## rock-salt AgBr (Fm3̄m)
DFT (r2SCAN) results
hole mass in the heaviest direction: 0.65 mₑ
holes' distance to the next band at their edge: 0.00 eV
electrons' least distance to the next band, among the states near their edge: 5.00 eV
holes' least distance to the next band, among the states near their edge: 0.00 eV
expt.: hole mass = 1.11 m_e (weighted average)

## MgNb2O6 (Pbcn), gap: HSE06, wavelength: 589, thickness: 500
r2SCAN+rVV10 with independent particles and HSE06's gap, where absorption reaches 1 per μm results
photon energy at which absorption reaches 1 per μm: 5.29 eV

## D03-ordered Fe₃Al
phonons alone in PBEsol, with the spins held in order, at 300 K results
phonon-limited resistivity at 300 K: 15.96 μΩ cm
phonon-limited mean free path of electrons at 300 K: 10.5 nm
expt.: resistivity = 80 μΩ cm

## LiMgBO3 (C2/c)
DFT (r2SCAN) results
volume: 9.4 Å³/atom